- (010)-oriented Be₂CdSe₃ surface (space group Fdd2), d_slab = 5.8 Å: HLE17 electron affinity 3.99 eV
- (110)-oriented FeRhCoGa surface (space group F4̄3m), d_slab = 4.1 Å: HSE06 magnetic moment 1.32 μB per atom
- IrNiGe2Si2 (space group R-3m), neutral Si-on-Ir antisite, 24-atom cell: r2SCAN mean outward shift of the defect site's first shell of neighbours 0.038 Å, largest shift of a host atom 0.126 Å
- Yb₃Pt₄ (space group R3̄): HSE06 density of states within about 0.4 eV of the Fermi level 1.425 states/eV per atom
- Ir4Ni5 (space group I4/mmm): LDA (VWN) density of states within about 0.4 eV of the Fermi level 1.469 states/eV per atom
- (101̄0)-oriented BaRh₂In surface (space group P6₃/mmc), d_slab = 4.0 Å: r2SCAN+D3(BJ)-ATM surface energy 1.30 J/m²
- In3Te4 (space group R-3m), Sr substituting for In (site 1 of 2), 1 in 12: rVV10 density of states within about 0.4 eV of the Fermi level 0.319 states/eV per atom
- Au₄In₃Sn₃ (space group P3m1), copper incorporated on the gold sublattice (Cu_Au) (site 1 of 4), substitution level 1/12: HSE06 substitution energy 0.48 eV